Simulation summary

Q: What does PBEsol give for a (100)-oriented Mo2U2C3 surface (C2/m)?
A: The E_surf is 2.40 J/m².

Q: What does r2SCAN give for a (111)-oriented CrZnTe2 surface (I-42d)?
A: The E_surf is 0.33 J/m².